First-principles data

The (105) surface of LaNi2Si2 (I4/mmm) (no spin) was studied in r²SCAN, where its specific surface energy equals 1.39 J/m².

BaThTe4 (C2/m, No. 12) was studied in r2SCAN+rVV10, where its modulus of elasticity in shear equals 23 GPa and its Young modulus equals 57 GPa.

ZnMnGe2O6 (C2/c, No. 15) (element: O, face: (1 1 0)) was studied in r2SCAN+U, where its surface V_O formation energy equals 3.24 eV.

chalcopyrite CdSiP2 was studied in derived from a search for surface states (r2SCAN) (remark: may differ on a face or cut of like energy), where its bulk bandgap retention at the surface with a semilocal functional equals 78 %.

Within evGW0, ZnPSeS2 (C2/m, No. 12) is found to have a calculated bandgap energy of 3.23 eV.

Hf4N3 (R-3m, No. 166) was studied in r²SCAN, where its net spin moment equals 0.00 μB/atom.

Within HSE, Li2HfN2 (P-3m1, No. 164) is found to have a calculated bandgap energy of 2.94 eV.

Within r²SCAN, rock-salt ZrC (Fm-3m) is found to have a ΔEf of -1.00 eV per atom. In the lab, it shows a formation enthalpy of -44.4 kcal/mol (298 K).